First-principles data

[OFR2] Au2CoInSn (P3m1): N(E) within ~0.2 eV of EF = 0.643 states/eV per atom, spin polarization ratio near the Fermi energy = -54.09 %, largest on-site spin moment = 1.157 μ_B
[PBEsol] Cl5CrTi (Immm): N(E) within ~0.2 eV of EF = 0.498 states/eV per atom, spin polarization ratio near the Fermi energy = 94.86 %, largest on-site spin moment = 3.612 μ_B